DFT results

RPBE predicts that In at the Σ11 (113)[1-10] symmetric tilt grain boundary in fcc Cu (one solute atom per 0.85 nm²) (remark: the same calculation in r2SCAN missed its lab check) has an E_seg at the most favorable segregation site, relative to a substitutional site in bulk Cu (negative if bound) of -0.31 eV.